Computed values

Calculations on half-Heusler TaCoSn in F$\bar{4}$3m, No. 216 with LDA (VWN) yield a conduction-band effective mass of 1.22 m0. Calculations on cubic CsCdCl$_3$ in Pm$\bar{3}$m, No. 221 with mBJ yield a conduction-band effective mass of 0.36 m0. Calculations on BaAlGeH in P3m1 (+2% biaxial strain in the (0001) plane) with BLYP yield a conduction-band effective mass of 0.08 m0. With SCAN, we obtain for GaBP$_2$ in P3m1, No. 156 (+3.6% equibiaxial strain in (0001)) (remark: doubtful) a conduction-band effective mass of 0.33 m0.